* ZrZn on an InGaP2(001) substrate: r²SCAN energy per unit interface area -0.52 J/m2
* P-6m2 NbN(10-10) on R-3c IrF3(11-20): r2SCAN+rVV10 minimum interfacial distance 2.07 Å, interface dipole barrier -1.81 eV
* P21/c SrBiO3(010) with a P-4m2 InGaAs2(112) [zincblende (110)] overlayer: r2SCAN+rVV10 work of separation 1.78 J/m2, minimum interfacial distance 1.80 Å, interface dipole barrier 0.57 eV
* β-Al1.25Ga0.75O3/β-Al1.5In0.25Ga0.25O3 on β-Ga2O3(010): a dielectric-dependent hybrid + SOC (remark: this method failed a lab check: barrier for holes) VBM of β-Al1.25Ga0.75O3 relative to β-Al1.5In0.25Ga0.25O3 0.123 eV